crystal & case & method & remark & E$_{ad}$ (negative values indicate attraction to the surface) [eV] \\
\hline
Zr(NMe2)4 adsorbed on α-cristobalite SiO2(101) with 2.4 OSiMe3 and 2.4 OH per nm² & coverage 0.61 per nm², intact & HSE06-D3//r²SCAN+rVV10 & not checked against measurements; one of several forms of this termination & -0.88 \\